DFT results

Compound & Space group & Case & Functional & Remark & Result \\
\hline
Cs2InBr5 & I4mm & - & SG4 & doubtful & hole effective mass mh* harmonically averaged over directions 2.023 m₀ \\
ScInCr2O8 & P-3m1 & - & r2SCAN meta-GGA & - & hole effective mass mh* harmonically averaged over directions 1.201 m₀; median energy of optical transitions 4.470 eV \\
K2SnBr4 & C2/m & - & r2SCAN meta-GGA & - & hole effective mass mh* harmonically averaged over directions 1.014 m₀ \\
CdSiSb2 & I-42d & - & r2SCAN meta-GGA & - & hole effective mass mh* harmonically averaged over directions 0.087 m₀; Hill-averaged shear modulus GH 25.93 GPa; isotropic Young's modulus in the Voigt–Reuss–Hill (VRH) scheme 66.58 GPa; elastic constant C11 76.86 GPa; elastic constant C12 37.92 GPa; elastic constant C13 40.70 GPa \\
CsAuClF2 & C2/m & - & SCAN+rVV10 & doubtful & hole effective mass mh* harmonically averaged over directions 3.366 m₀ \\
Rb2TiBr2Cl4 & I4/mmm & - & r2SCAN meta-GGA & doubtful & hole effective mass mh* harmonically averaged over directions 1.353 m₀ \\
In2Al2SSe3 & Pm & - & DFT-LDA & - & hole effective mass mh* harmonically averaged over directions 0.334 m₀ \\
AlNbO4 & C2/c & - & DFT (PBEsol) & - & hole effective mass mh* harmonically averaged over directions 1.085 m₀; Hill-averaged shear modulus GH 98.58 GPa; isotropic Young's modulus in the Voigt–Reuss–Hill (VRH) scheme 259.1 GPa; highest Γ-point phonon frequency of the simulation cell 780.2 cm⁻¹; isotropic Poisson ratio (VRH) 0.314; longitudinal sound speed in the polycrystalline material 8.193 km/s \\
InAl4As2Sb3 & Cm & - & rMS-RPBEl & doubtful & hole effective mass mh* harmonically averaged over directions 0.204 m₀ \\
Mg2VI6 & P-31m & - & rVV10 & doubtful & hole effective mass mh* harmonically averaged over directions 2.107 m₀ \\
Y6S3Te2Se4 & P1 & - & rev-vdW-DF2 & - & hole effective mass mh* harmonically averaged over directions 0.956 m₀; ΔH_mix relative to Y2SSe2 (R3m) and Y2STe2 (R3m) 12.62 meV atom⁻¹ \\
CsRbH2Br4 & I422 & - & vdW-DF-cx & doubtful & hole effective mass mh* harmonically averaged over directions 1.099 m₀ \\
NaFeO6I & P312 & - & HSE06 hybrid DFT & - & hole effective mass mh* harmonically averaged over directions 2.311 m₀; largest local magnetic moment (spin contribution) 1.953 Bohr magnetons \\
KRb4AuO2Te & P4/mmm & - & r2SCAN meta-GGA & doubtful & hole effective mass mh* harmonically averaged over directions 2.122 m₀ \\
RbLiCuAs & P21/m & - & TASK & - & hole effective mass mh* harmonically averaged over directions 0.345 m₀ \\
ordered Mg0.5Cd0.5S & Cm & - & GLLB-SC & - & hole effective mass mh* harmonically averaged over directions 0.707 m₀ \\
NaGaSi & P63/mmc & - & r2SCAN meta-GGA & - & hole effective mass mh* harmonically averaged over directions 0.196 m₀ \\
RbAg2AuSe2 & C2/m & - & AM05 & - & hole effective mass mh* harmonically averaged over directions 0.523 m₀; highest Γ-point phonon frequency of the simulation cell 261.2 cm⁻¹; ΔH_mix relative to RbAg3Se2 (P-3m1) and RbAu3Se2 (P-3m1) -13.27 meV atom⁻¹ \\
Hf2ZrSnO8 & P-42m & - & r2SCAN meta-GGA & doubtful & hole effective mass mh* harmonically averaged over directions 2.072 m₀ \\
Ba2LaAcO4I2 & Amm2 & - & mBJ & doubtful & hole effective mass mh* harmonically averaged over directions 2.586 m₀ \\
CaAlGaB2O7 & R3c & - & DFT (PBEsol) & doubtful & hole effective mass mh* harmonically averaged over directions 6.309 m₀ \\
Al2SnI4Br2 & P1 & - & r2SCAN+D3(BJ) & - & hole effective mass mh* harmonically averaged over directions 1.061 m₀; ΔH_mix relative to Al2SnI6 (R3) and Al2SnBr6 (R3) -1.275 meV atom⁻¹ \\
W4MoS6Te4 & Cm & atomically thin sheet, 1 layer & r2SCAN+D3(BJ) & doubtful & hole effective mass mh* harmonically averaged over directions 0.529 m₀ \\
Sn3GeSe4S4 & P1 & - & TM & - & hole effective mass mh* harmonically averaged over directions 0.582 m₀ \\
KLiTlSb & R3m & - & DFT-LDA & doubtful: the gap is so narrow that the bands may be inverted & hole effective mass mh* harmonically averaged over directions 0.412 m₀ \\
Cs3K2AuAs2 & R-3m & - & N12 & doubtful & hole effective mass mh* harmonically averaged over directions 0.989 m₀ \\
In4AlP2Sb3 & C2 & - & r2SCAN meta-GGA & - & hole effective mass mh* harmonically averaged over directions 0.114 m₀ \\
Mg6SeS5 & Pm & - & HSE06 hybrid DFT & - & hole effective mass mh* harmonically averaged over directions 0.821 m₀; ΔH_mix relative to MgSe (R3m) and MgS (R3m) 4.727 meV atom⁻¹ \\
LiLuNiGe & F-43m & - & HLE16 & doubtful: the gap is so narrow that the bands may be inverted & hole effective mass mh* harmonically averaged over directions 0.206 m₀ \\
BaBi2O4 & R-3m & - & r2SCAN+D3(BJ) & - & hole effective mass mh* harmonically averaged over directions 1.268 m₀ \\
ZnCo3Te4O12 & P-1 & - & r2SCAN meta-GGA & not the ground state & hole effective mass mh* harmonically averaged over directions 3.724 m₀; Hill-averaged shear modulus GH 51.64 GPa; isotropic Young's modulus in the Voigt–Reuss–Hill (VRH) scheme 131.6 GPa; largest local magnetic moment (spin contribution) 2.634 Bohr magnetons; ΔH_mix relative to CoTeO3 (Pnma) and ZnTeO3 (Pnma) 0.140 meV atom⁻¹; isotropic Poisson ratio (VRH) 0.274 \\
CrAlF6 & R-3 & - & PBEsol+SOC & doubtful & hole effective mass mh* harmonically averaged over directions 5.325 m₀ \\